Computed values

## SiMe3(OMe) adsorbed on W(110), with half a layer of O in threefold hollows (2×1), coverage 0.88 per nm², intact
rev-vdW-DF2 results
remark: at best metastable, as a reacted form is lower in r2SCAN+rVV10
shortest O-W bond length between adsorbate and surface: 2.53 Å

## tricarbonyl(1,3-cyclohexadiene)ruthenium adsorbed on bare monoclinic WO3(001), coverage 0.92 per nm², intact
r²SCAN+rVV10 results
shortest O-W bond length between adsorbate and surface: 2.62 Å
largest change in Ru–C bond distance upon adsorption: -0.018 Å
largest change in C–O bond distance upon adsorption: 0.012 Å